Calculated properties

Task: estimate the r2SCAN molecular dynamics result for the recoil ejection of F from the surface of initially bare Mo(100), then modified (added F: 7.6 per nm²) (kick along the outward normal to the F atom, which has 2 F-Mo bonds to the surface and lies 0.01 Å below the highest atom, 0.79 nm² cell at 0 K, one trajectory after a recoil of 6.058 eV) (remark: the fragment may still share charge with the slab where its flight was stopped).
Answer: force on fluorine directed back towards the surface at 7.08 fs 2.96 eV/Å, force on fluorine directed back towards the surface at 15.23 fs 2.80 eV/Å, force on fluorine directed back towards the surface at 23.38 fs 1.96 eV/Å and force on fluorine directed back towards the surface at 35.24 fs 1.67 eV/Å

Task: estimate the r2SCAN molecular dynamics result for the recoil ejection of F from the surface of fluorinated bixbyite In2O3(111), with 3.4 bridging F per nm² (kick 50° from the outward normal at a random open azimuth to the F atom, which has 2 F-In bonds to the surface and is outermost, 1.78 nm² cell at 0 K, one trajectory after a recoil of 9.617 eV).
Answer: force on fluorine directed back towards the surface at 8.27 fs 1.41 eV/Å, force on fluorine directed back towards the surface at 16.97 fs 2.26 eV/Å, force on fluorine directed back towards the surface at 28.74 fs 1.56 eV/Å, force on fluorine directed back towards the surface at 41.97 fs 0.69 eV/Å and force on fluorine directed back towards the surface at 58.73 fs 0.31 eV/Å

Q: What does r2SCAN molecular dynamics give for the recoil ejection of F from the surface of clean Al(110) surface after addition of 4.4 F/nm² (8.506 eV F recoil perpendicular to and away from the surface, outermost site, 1 F–Al surface bond, cell area 0.90 nm², 0 K, one run)?
A: The force on fluorine directed back towards the surface at 6.01 fs is 4.37 eV/Å, the force on fluorine directed back towards the surface at 13.02 fs is 3.76 eV/Å, the force on fluorine directed back towards the surface at 20.02 fs is 2.91 eV/Å, the force on fluorine directed back towards the surface at 30.24 fs is 1.46 eV/Å, the force on fluorine directed back towards the surface at 42.34 fs is 0.75 eV/Å and the force on fluorine directed back towards the surface at 55.81 fs is 0.16 eV/Å.